DFT results

Crystal  Symmetry  Case  Theory  Remark  Result  measured
Cs2NiHgH6  Fm-3m  -  r2SCAN+rVV10  -  calculated bandgap 2.64 eV  -
FePd$_{2}$O$_{6}$  P2, no. 3  -  r2SCAN+U  the magnetic order is undecided  maximum atomic magnetic moment μ$_{max}$ 3.94 μ_B; net magnetization 0.11 T; modulus of the electron spin polarization P(E$_{F}$) 28 %; E(lowest non-FM order) − E(FM) -4 meV per magnetic atom  -
Mg2ZrBr6  P-3m1  -  r2SCAN+rVV10  -  formation enthalpy -1.57 eV/atom  -
BaPo  Fm$\bar{3}$m, no. 225  -  r2SCAN+rVV10  -  atomic volume 45.6 Å3/atom  -
CsLuHfO$_{4}$  P2$_{1}$/m, no. 11  -  r2SCAN  -  atomic volume 18.9 Å3/atom  -
CoMnF4  Cmmm  element: Mn  r2SCAN+U+V (U and V by linear response)  -  largest magnetic moment on any atom calculated with r2SCAN+U+V 4.28 μ_B  -
ZrSnCl$_{6}$  P$\bar{3}$1c, no. 163  gap: HSE06, wavelength: 589, thickness: 500  r2SCAN with independent particles and HSE06's gap, at 589 nm  -  refractive index n at 589 nm (below the direct band gap) 2.05; refractive-index anisotropy Δn at 589 nm (when below the direct energy gap) 0.216  -
IrSBr$_{5}$  Cc, no. 9  -  r2SCAN+rVV10  -  calculated density 4.88 g/cc; E$_{hull}$ (compound itself excluded from the hull) 5 meV per atom; cohesive energy E$_{c}$ 2.84 eV/atom  -
LuB$_{3}$O$_{6}$  P2$_{1}$, no. 4  -  r2SCAN  -  G-modulus 86 GPa; Young's modulus 218 GPa  -
Rb$_{4}$Co$_{3}$O$_{8}$  P$\bar{4}$, no. 81  -  r2SCAN+U  -  calculated density 4.10 g/cc; E$_{hull}$ (compound itself excluded from the hull) 176 meV per atom; D(E$_{F}$) 0.32 per eV per atom  -
Mn2CrCl6  Pnnm  -  r2SCAN+U  -  E$_{hull}$ (compound itself excluded from the hull) 27 meV per atom  -
arsenopyrite-type RuSbTe  P21/c  -  HSE06  -  calculated bandgap 1.51 eV  band gap = 0.5 eV
Na$_{5}$Mo$_{3}$S$_{8}$  R3m, no. 160  -  r2SCAN  -  calculated bandgap 0.10 eV  -
Fe$_{2}$(NH$_{3}$)$_{2}$S$_{3}$  R32, no. 155  -  r2SCAN  -  maximum atomic magnetic moment μ$_{max}$ 3.34 μ_B; net magnetization 0.00 T; E(lowest non-FM order) − E(FM) -542.4 meV per magnetic atom  -
K$_{3}$Ni$_{2}$O$_{4}$  Cmcm, no. 63  -  r2SCAN  -  calculated density 3.47 g/cc; E$_{hull}$ (compound itself excluded from the hull) -21 meV per atom; cohesive energy E$_{c}$ 3.98 eV/atom; D(E$_{F}$) 0.45 per eV per atom  -
BaSrTc$_{2}$O$_{6}$  P6$_{3}$/mmc, no. 194  -  HSE06  -  maximum atomic magnetic moment μ$_{max}$ 1.50 μ_B; net magnetization 0.00 T  -
GdScWO$_{6}$  Pna2$_{1}$, no. 33  -  PBE0  -  maximum atomic magnetic moment μ$_{max}$ 6.89 μ_B; net magnetization 0.00 T; E(lowest non-FM order) − E(FM) 0.0 meV per magnetic atom  -
NaSr4Sb3O12  P21/c  -  r2SCAN  -  atomic volume 13.4 Å3/atom  -
La$_{2}$Ir$_{3}$Si$_{2}$  Cmcm, no. 63  -  PBE  -  net magnetic moment μ 0.00 Bohr magnetons per atom  -
SrMg2As2  I4/mmm  -  r2SCAN  -  formation enthalpy -1.02 eV/atom  -
CuPt-ordered InGaP$_{2}$  R3m, no. 160  -  HSE06  -  calculated minimum direct band gap 1.54 eV  band gap = 1.85 eV (CuPt-ordered, 298 K, ordered alloy, smallest gap observed)
SrSnS$_{2}$  Cc, no. 9  -  rev-vdW-DF2  -  atomic volume 26.6 Å3/atom  -
Y$_{3}$Hg$_{2}$  P4/mbm, no. 127  -  r2SCAN  -  calculated bandgap 0.00 eV  -
MgZrF$_{6}$  Imma, no. 74  -  r2SCAN  -  atomic volume 19.6 Å3/atom  -
LuCo$_{5}$  P6/mmm, no. 191  -  r2SCAN  -  calculated density 9.71 g/cc; E$_{hull}$ (compound itself excluded from the hull) 28 meV per atom; cohesive energy E$_{c}$ 4.73 eV/atom; D(E$_{F}$) 1.29 per eV per atom  -
CuFeF$_{6}$  P2$_{1}$/c, no. 14  -  r2SCAN  -  maximum atomic magnetic moment μ$_{max}$ 3.81 μ_B; net magnetization 0.35 T; E(lowest non-FM order) − E(FM) 92 meV per magnetic atom  -
Hg$_{2}$FeWO$_{6}$  P$\bar{1}$, no. 2  -  r2SCAN+U  -  calculated density 10.02 g/cc; E$_{hull}$ (compound itself excluded from the hull) 154 meV per atom  -
ThPtGe  P-62m  -  r2SCAN  -  net magnetic moment μ 0.00 Bohr magnetons per atom  -
TaCo$_{2}$  I4/mmm, no. 139  -  r2SCAN  -  net magnetic moment μ 0.00 Bohr magnetons per atom  -
PrMgIn$_{6}$  Fm$\bar{3}$m, no. 225  -  r2SCAN+rVV10  -  atomic volume 25.3 Å3/atom  -
LaBi  Pm-3m  -  PBE  -  atomic volume 33.2 Å3/atom  -
Li$_{8}$Fe$_{3}$N$_{6}$  C2/c, no. 15  -  r2SCAN  -  atomic volume 9.7 Å3/atom  -